First-principles data

compound  symmetry  system  method  remark  result
Cu2CaSiSSe3  Cm  -  TASK  -  harmonic average of the effective mass of holes over crystal directions 0.765 m₀
CaTeF6  C2/m  -  PBEsol  doubtful  harmonic average of the effective mass of holes over crystal directions 1.366 m₀
RbRhS2  R3m, #160  -  BEEF-vdW  -  harmonic average of the effective mass of holes over crystal directions 1.416 m₀; arithmetic mean of the Voigt and Reuss shear moduli 32.60 GPa; E_Hill 82.77 GPa; elastic stiffness c11 118.3 GPa; elastic stiffness c12 42.90 GPa
Rb4CdZnSn2  C2/m, #12  -  SG4  doubtful: the gap is so narrow that the bands may be inverted  harmonic average of the effective mass of holes over crystal directions 0.919 m₀
LiNbRhTl  F-43m, #216  -  MS0  -  harmonic average of the effective mass of holes over crystal directions 0.345 m₀
CsLaSi2O6  P4/mmm, #123  -  rSCAN  doubtful  harmonic average of the effective mass of holes over crystal directions 0.951 m₀
CrFCl2  Immm, #71  biaxially strained by -1% in the (001) plane  r²SCAN+rVV10  -  harmonic average of the effective mass of holes over crystal directions 1.939 m₀; largest atomic spin magnetic moment 2.897 μ_B; elastic strain energy 2.403 meV per atom; average in-plane stress (tensile positive) -1.948 GPa
CdCN2  R-3m  -  GLLB-SC  doubtful  harmonic average of the effective mass of holes over crystal directions 0.768 m₀
Ga3B2As4Sb  Cm  -  BEEF-vdW  -  harmonic average of the effective mass of holes over crystal directions 0.141 m₀
YVO4  I41/amd  +2% biaxial strain in the (100) plane, other dimensions held  PBEsol  -  harmonic average of the effective mass of holes over crystal directions 4.311 m₀; average in-plane stress (tensile positive) 6.511 GPa
WMoS3Se  -  two-dimensional (2D) nanosheet, ε_yy = +2%, other strain components zero, y in-plane and ⊥ shortest lattice vector  HISS  doubtful  harmonic average of the effective mass of holes over crystal directions 2.022 m₀
C12H10As2Te2  P1, #1  -  rVV10  doubtful: it relaxed to a cell whose proportions differ from the given one's by over 8%  harmonic average of the effective mass of holes over crystal directions 0.953 m₀
Ga6AlP6Sb  R3m, #160  -  GAM  doubtful: the gap is so narrow that the bands may be inverted  harmonic average of the effective mass of holes over crystal directions 0.232 m₀
Pb2Mg6Se4Te3S  Fmm2, #42  -  PBEsol  -  harmonic average of the effective mass of holes over crystal directions 1.909 m₀
Be2HgZn2Se5  R3m, #160  -  PBEsol  -  harmonic average of the effective mass of holes over crystal directions 0.344 m₀
KBaHgBi  F-43m  -  WC  -  harmonic average of the effective mass of holes over crystal directions 0.386 m₀
Mg2Zn2S2TeSe  Pm  -  PBEsol  -  harmonic average of the effective mass of holes over crystal directions 0.442 m₀; median optical transition energy 5.497 eV
Te2AsPCl2  Cm, #8  -  LDA  -  harmonic average of the effective mass of holes over crystal directions 0.578 m₀
Ge3Cl8  F-43c, #219  -  rVV10  -  harmonic average of the effective mass of holes over crystal directions 4.405 m₀
GeH3Cl  Cmc2_1, #36  pressurized to 2 GPa  r²SCAN+D3(BJ)  doubtful  harmonic average of the effective mass of holes over crystal directions 1.081 m₀
CoIn2TiO6  R3  +1.5% biaxial strain in the (0001) plane  r2SCAN  doubtful  harmonic average of the effective mass of holes over crystal directions 4.887 m₀
KBiF6  R-3  -  r2SCAN  doubtful  harmonic average of the effective mass of holes over crystal directions 8.327 m₀
cubic AgTaO3  -  -  LDA  -  harmonic average of the effective mass of holes over crystal directions 1.576 m₀; arithmetic mean of the Voigt and Reuss shear moduli 95.37 GPa; E_Hill 252.8 GPa; elastic stiffness c11 494.7 GPa; elastic stiffness c12 113.8 GPa
Y2ScGaN4  C2  -  r2SCAN  -  harmonic average of the effective mass of holes over crystal directions 0.381 m₀; energy relative to the Pmm2 ordering 21.17 meV per atom